We ran r2SCAN on the Sr0.6Be0.4O/GaN insulator-semiconductor interface (remark: a learned potential made the glass) and found that its dielectric film density is 3.957 g/cm^3 and its relative permittivity of the insulating film at optical frequencies is 3.053.
When AlN/Al0.875Ga0.125N grown on AlN(0001) is calculated with HSE06+SOC, the conduction-band offset (second layer minus the first layer) is -0.258 eV, the computed bandgap of the first layer is 5.636 eV and the computed bandgap of the second layer is 5.327 eV.
When YNi2 (110)/GaAs (110) is calculated with r2SCAN+rVV10 with HSE06 band edges (remark: this method failed a lab check: a barrier's change between two metals on one substrate), the n-type barrier height is 0.86 eV and the p-type barrier height is 0.45 eV.
We ran r2SCAN+rVV10 on CdSnAs2 (110)/CuAlTe2 (110) and found that its W_sep is 1.21 J/m^2, its shortest interatomic distance across the interface is 2.35 angstrom and its interface dipole Δ is -0.04 eV.
We ran r2SCAN with HSE06 band edges on PdSn4 on top of Ge (111) (remark: this method failed its lab check) and found that its n-type barrier height is 0.72 eV and its p-type barrier height is -0.07 eV.
When Pt2Ge on top of GaP (001) is calculated with r2SCAN with HSE06 band edges (remark: this method failed a lab check: a barrier's change between two contacts on one III–V crystal; this method failed a lab check: a barrier's change between two nitrides or other such compounds on Si or Ge), the n-type barrier height is 1.44 eV and the p-type barrier height is 0.80 eV.
When Fm-3m ThSe(100) on P4/mmm FePt(001) is calculated with r2SCAN+rVV10, the W_sep is 3.14 J/m^2, the shortest interatomic distance across the interface is 2.69 angstrom and the Φ(film) − Φ(substrate) is -2.62 eV.
We ran r2SCAN on Ti2AlN on top of InGaP2 (001) and found that its specific interface energy γi is -0.66 J/m^2.